First-principles data

| Formula | Space group | System | Method | Result |
|---|---|---|---|---|
| Ta6NbWC4N4 | Fmm2 | +1% uniaxial strain along [010] | r2SCAN | density of states within about 0.4 eV of the Fermi level 0.426 states/eV per atom; energy relative to the unstrained cell 1.766 meV/atom; uniaxial stress, positive in tension 5.023 GPa |
| Ta2Sn3S3Se7 | P3m1 | - | TPSS | density of states within about 0.4 eV of the Fermi level 0.293 states/eV per atom |
| AuCu5Sn6 | C2/m | +6.75% shear strain between [001] and [010] | r2SCAN | density of states within about 0.4 eV of the Fermi level 0.331 states/eV per atom |
| NiPdFe₃Mn₃ | Cmme | - | PBEsol | density of states within about 0.4 eV of the Fermi level 1.152 states/eV per atom; spin polarisation near the Fermi level 15.92 %; largest spin moment on one atom 2.830 μB; energy relative to the C2/m order -12.46 meV/atom |